Computed values

PbPtSr in #194 was studied in SCAN+rVV10 (remark: doubtful: it includes the strain energy of another functional's geometry), where its E − E(P213) equals -20.73 meV atom⁻¹.

TiPt in #123 was studied in LDA (VWN) (remark: doubtful: it includes the strain energy of another functional's geometry), where its E − E(P213) equals -153.5 meV atom⁻¹.

RuGe in #62 was studied in CHGNet 0.3.0 (machine-learned potential), where its E − E(P213) equals 12.70 meV atom⁻¹.

Within HSE06 hybrid DFT, CO in #225 (remark: doubtful: it includes the strain energy of another functional's geometry) is found to have an E − E(P213) of 3125 meV atom⁻¹.